With r²SCAN molecular dynamics, we obtain for a recoiling In atom in InGaAs2 (CuAu-ordered zinc blende structure, bonded to 4 As, 144-atom cell at 0 K, kicked along [1 0.68 -0.52], 62° from pointing at a bonded neighbour, on a line that passes 1.3 Å from the As atom 4.7 Å ahead, one trajectory after a recoil of 10.9 eV) a d_min(Ga–In) reached in the cell of 2.60 Å and a closest approach between any two indium atoms in the cell of 2.47 Å.